| compound | symmetry | case | theory | remark | result |
|---|---|---|---|---|---|
| single Pt atom adsorbed at a close-packed step of V(110) | - | - | transition-state theory on PBEsol | the same calculation in r2SCAN+rVV10 missed its lab check on barriers; the program warned about an electronic state; the prefactor is assumed, and may be tenfold off | kex,down per path (T = 25 °C) 790000 s⁻¹; kex,down per path (T = 100 °C) 1.4e+07 s⁻¹; kex,down per path (T = 250 °C) 3.8e+08 s⁻¹; kex,down per path (T = 400 °C) 2.3e+09 s⁻¹ |
| hydroxylated m-ZrO2(-111) surface at a bridging OH coverage of 4.5 nm⁻² | - | band of the O-H stretch of OH bonded to Hf and two Zr (one mode per cell) at the reacting site before the step O-H* + O-HfCl3* → (O)2HfCl2* + HCl (earlier: HfCl4 binds at O-H and loses Cl as HCl), 1.3 nm² supercell | GGA-PBEsol | - | d_avg of the bonds involved in the stretching mode 0.978 Å |
| a-GaZnO (Ga:Zn = 1:1) | - | O atom (bonded to 2 Ga and 2 Zn; 3.38 Å from the defect) at an O vacancy with one H 2.5 Å away (charge -1; as H on metal; the missing O was bonded to 1 Ga and 2 Zn; the metals nearest to the vacant site are Ga at 1.6 Å, Zn at 1.7 Å, Zn at 2.2 Å, Ga at 2.9 Å and Ga at 3.3 Å) | HSE06 on r²SCAN geometries | such values missed their lab check; a learned potential made the glass; metals trap two of the electrons | nuclear quadrupole coupling constant C_Q of ¹⁷O -4.50 MHz |
| amorphous oxide with a metal composition of In:Ga:Zn = 1:4:1 | - | metal with a share of the trapped electrons at an O vacancy holding one H (charge -1; with two electrons trapped on metals) | r²SCAN ΔSCF | not checked against measurements; a learned potential made the glass; without the cell's charged background, about 0.2 eV higher per unit of positive charge; some sites may ionize in a larger cell; some sites include a lasting rearrangement of the glass; most sites are probably less stable than at charge +1 | XPS binding-energy shift of Zn 2p from the zinc average in the defect-free film (highest value among 4 sites where the probed atom is Zn) 0.40 eV |
| a-InZnO (In:Zn = 1:2) | - | In atom (bonded to 6 O; 2.66 Å from the defect) at interstitial H (charge +1; as a hydroxyl; nearest metals Zn at 2.4 Å, Zn at 2.5 Å, In at 2.7 Å, In at 2.7 Å and Zn at 3.0 Å) | r²SCAN | such values missed their lab check, which had only other elements; a learned potential made the glass | ¹¹⁵In quadrupolar coupling constant C_Q 231 MHz; η (EFG) 0.72 |
| alpha-aluminum(III) oxide | R-3c | pair made of Mg replacing Al and Zn replacing Al, charge -1, spin 1/2, about C1 symmetry, nucleus: O with 3 Al at 1.83 to 1.96 Å and 1 Zn at 2.12 Å, 2.52 Å from the atom with the most spin | DD-PBE0 on HSE06 geometries | HSE06, which gave the structure, may spread the hole too far | isotropic hyperfine parameter a for ¹⁷O -9.54 MHz; A_dip(¹⁷O) (A∥ = A_iso + 2A_dip) -11.1 MHz; ¹⁷O nuclear quadrupole coupling e²Qq/h 1.84 MHz; local spin population from Voronoi analysis 0.062 electrons |
| diamond (carbon) | - | pair made of an Al substitutional and a N substitutional, charge +1, spin 1/2, about Cs symmetry, nucleus: C with 4 C at 1.52 to 1.55 Å, 2.36 Å from the atom with the most spin, mean of 2 alike, the lower in isotropic coupling's size of 2 such | PBEsol on HSE06 geometries | probably depends on the cell's size | ¹³C Fermi contact term a 4.83 MHz; dipolar ¹³C hyperfine coupling constant T (A∥ = a_iso + 2T) 2.61 MHz; local spin population from Voronoi analysis 0.018 electrons |
| amorphous oxide with a metal composition of In:Ga:Zn = 3:2:1 | - | Ga atom (bonded to 4 O; 3.09 Å from the defect) at an O vacancy holding two H (charge 0; as two H on metals; the missing O was bonded to 1 In, 1 Ga and 1 Zn; nearest metals Ga at 1.8 Å, Zn at 1.9 Å, In at 2.2 Å, Ga at 3.2 Å and Ga at 3.5 Å) | HSE06 on r²SCAN geometries | such values missed their lab check; a learned potential made the glass | C_Q(⁷¹Ga) -18.7 MHz |
| gas-phase pre-insertion complex of RuCl2(CO)3 and SiF2 leading to Ru(SiClF2)Cl(CO)3 | - | spin multiplicity 1 | ωB97M-V//ωB97X-D3(BJ) | not checked against measurements | H(298 K) − ΣH(free reactants, 298 K) -100.2 kJ/mol |
| amorphous oxide with a metal composition of In:Ga:Zn = 3:1:1 | - | In atom (bonded to 6 O at 2.14 to 2.26 Å), pristine structure from quench run 6 | r²SCAN with semicore states | such values missed their lab check, which had only other elements; a learned potential made the glass; the sign means little, as η is near 1 | ¹¹⁵In quadrupolar coupling constant C_Q -210 MHz |
| NiCl2(10-14) slab | - | ligand transfer Cl* + SiI(CH3)3 → I* + SiCl(CH3)3, which hands I to a top Ni atom (originally bonded to 5 Cl), surface unit cell of 1.44 nm² | rev-vdW-DF2//r²SCAN+rVV10 | not checked against measurements | energy of adsorption before the reaction step (negative if bound) -0.73 eV; ΔEr from isolated reactants to desorbed products -0.40 eV; energy of the adsorbed products relative to the separated reactants, before desorption -0.26 eV |
| clean anatase-TiO2(101) slab | - | surface Ti atom (bonded to 5 O, and to F of the adsorbate; 0.7 Å below the adsorbate-free surface's top heavy atom; one of 2 alike) beside intact adsorbed MoF6, 0.86 nm⁻² coverage | PBEsol ΔSCF on r²SCAN+rVV10 geometries | its lab check passed, but had no case like this; at best metastable, as a reacted form is lower; less sure for a transition metal in a compound | Ti 2p3/2 binding energy shift relative to the substrate peak 0.01 eV |